La2Ni2I (space group P63/mmc, no. 194) by PBEsol => crystal density 6.97 g/cm³, density of states at the Fermi level 0.87 per eV per atom